Simulation summary

| crystal | space group | case | functional | remark | result |
|---|---|---|---|---|---|
| Cd2Zn2S3Te | R3m, No. 160 | selenium incorporated on the tellurium sublattice, substituted fraction x = 1/4 | PBEsol | - | substitution energy E_sub -0.77 eV |
| Pt7Ga2Sn | I4/mmm, No. 139 | (1 0 0) face, film thickness 8.1 Å | r2SCAN | - | γ_surf 1.67 J/m2 |
| PtSbTe | P213 | (001) surface, 6.5 Å film | HSE06 | doubtful: it includes the strain energy of another functional's geometry | γ_surf 0.50 J/m2 |
| La4OsRhFe2Si8 | Cm, No. 8 | - | SG4 | doubtful: it includes the strain energy of another functional's geometry | excess enthalpy over a mechanical mixture of Amm2 La2OsFeSi4 and Amm2 La2RhFeSi4 -2.664 meV/atom |